titanium nitride in Fm$\bar{3}$m, C bound to the Ti vacancy, 1-fold N-coordinated C, matrix N moved away from the lattice positions | PBEsol on rescaled r2SCAN geometries (remark: not checked against measurements) | binding energy of interstitial C to the vacancy (positive if they attract, without zero-point energy) 1.29 eV | binding energy of interstitial C to the vacancy (positive if they attract, with zero-point energy from r2SCAN) 1.26 eV